r2SCAN+rVV10 gives a surface Pd atom (bonded to 9 Pd, and to O of the adsorbate; level with the adsorbate-free surface's top heavy atom) beside intact adsorbed Mo(CO)6 on uncovered (111) face of palladium (adsorbate coverage of 0.95 per nm²) (remark: at best metastable, as a reacted form is lower) a lower end of the Pd–Pd bond-length range of 2.67 Å, a longest Pd–Pd bond of 2.87 Å and a Pd(surface)-O(adsorbate) bond distance of 2.34 Å.